DFT results

Within DFT (PBE), Ba5Cd2Sb4O2 (space group C2/m) is found to have an enthalpy of formation of -1.3 eV per atom.
Al2Fe3Ge3 (space group P-1, no. 2) was studied in DFT (r2SCAN), where its enthalpy of formation equals 0.0 eV per atom.
Within DFT (PBE), PbSc3O (space group Pm-3m, no. 221) is found to have an enthalpy of formation of -1.4 eV per atom.
Within r2SCAN+D4, (Br2)(NH3)2 (space group C2/m) is found to have an enthalpy of formation of -0.3 eV per atom. Experiment gives (Br2)(NH3)2 (solid) a formation enthalpy of -64.8 kcal/mol (298 K).